Calculated properties

[r2SCAN+rVV10 with HSE06 band edges] orthorhombic SnS(100) on a tetragonal AlInAs₂(100) [zincblende (110)] substrate (remark: this method missed its lab check): band offset VBM(SnS) − VBM(AlInAs₂) = -0.18 eV, band offset CBM(SnS) − CBM(AlInAs₂) = -0.45 eV
[r2SCAN] UNiSi (space group Pnma): g(E_F) = 0.67 per eV per atom
[G0W0@PBE] orthorhombic PbVO₂(SeO₃)F (space group Pbca, no. 61), at the r²SCAN equilibrium geometry: theoretical direct gap E_g^dir = 4.71 eV
[r2SCAN] orthorhombic Pt₂MnSi (space group Cmcm, no. 63): Pt-site V_zz = 15.0 ×10²¹ V/m², EFG asymmetry parameter η at the Pt site = 0.30
[HSE06] β-LiAsSe₂, As self-interstitial: (+/3+) CTL above the VBM = 0.64 eV, (+/3+) CTL below the CBM = 0.64 eV
[r2SCAN+rVV10] monoclinic BiSnBS₄ (space group P2₁, no. 4): square root of the a-axis mean-square displacement of Bi at 298 K = 0.123 angstrom, rms displacement of Bi along the b axis at 298 K = 0.131 angstrom, rms displacement of Bi along c at 298 K = 0.116 angstrom, square root of the a-axis mean-square displacement of Sn at 298 K = 0.128 angstrom, rms displacement of Sn along the b axis at 298 K = 0.153 angstrom, rms displacement of Sn along c at 298 K = 0.139 angstrom
[r2SCAN] rhombohedral Ba₂Au₆ZnAl (space group R3̄m, no. 166): unsigned quadrupole coupling constant (QCC) of Au = 283 MHz, highest ν_NQR(Au) = 144 MHz
[r2SCAN] Ba5Si2Sb (space group I4/mcm): formation energy = -0.74 eV/atom
[r2SCAN] cubic Ti₃Sb: magnetic Curie temperature = 177 K, MFA critical temperature T_c = 227 K, θ_CW = 227 K, magnon bandwidth W = 251 meV, spin-wave stiffness constant D = 153 meV Å², exchange stiffness A = 2.2 pJ/m
[r2SCAN] CaPtAl4 (space group Cmcm): Pt-site V_zz = 7.13 ×10²¹ V/m², EFG asymmetry parameter η at the Pt site = 0.28
[r2SCAN with HSE06 band edges] tetragonal Sr₂InTaO₆ (space group I4/m, no. 87), Mg substituting for In, in the growth limit that most favours this defect (remark: further charges may be stable; The perfect crystal gains by a distortion that a defect or a carrier set off in another calculation, so it is probably unstable at 0 K, and these numbers are for the undistorted form): ΔH_f (E_F = E_VBM + E_g/2) = -0.58 eV
[r2SCAN with spin–orbit coupling] orthorhombic Ti₂Fe₂Zn (space group Immm, no. 71): μ_orb of Ti (spins ∥ c) = -0.015 μB, μ_orb of Fe (spins ∥ c) = 0.043 μB, local orbital moment on Ti for spin quantisation along the a axis = -0.018 μB, local orbital moment on Fe for spin quantisation along the a axis = 0.042 μB
[r2SCAN with HSE06 band edges] parawollastonite (CaSiO3) (space group P21/c), interstitial Ca, in the growth that favours it most (remark: further charges may be stable): formation energy at the VBM for charge state +1 = -0.37 eV
[r2SCAN] orthorhombic VIrPd₂ (space group Ama2, no. 40): Ir-site V_zz = -7.30 ×10²¹ V/m², EFG asymmetry parameter η at the Ir site = 0.90, unsigned quadrupole coupling constant (QCC) of Ir = 144 MHz, highest ν_NQR(Ir) = 81.1 MHz
[r2SCAN] La2AuGa2 (space group C2/m): Au-site V_zz = 31.7 ×10²¹ V/m², EFG asymmetry parameter η at the Au site = 0.30, unsigned quadrupole coupling constant (QCC) of Au = 419 MHz, highest ν_NQR(Au) = 213 MHz
[HSE06 with spin–orbit coupling] trigonal WMo₂Te₆ (space group P3m1, no. 156): intrinsic thermopower at 900 K = 10 uV/K